- monoclinic VSeSH (space group #6): HSE12 (remark: doubtful: it includes the strain energy of another functional's geometry) energy of mixing from VSe2H and VS2H in the R3m structure -2.469 meV/atom